At the ωB97M-V//ωB97X-D3(BJ) level, the TaH2⁺ + H dissociation pathway of isolated TaH3⁺ (remark: not checked against measurements) shows a 0 K dissociation energy of 2.81 eV.
According to optB88-vdW//rev-vdW-DF2, *CCO → *C2 + *O over Pt(111) (remark: not checked against measurements) has a surface reaction energy ΔE, each adsorbate in its own cell of 2.45 eV.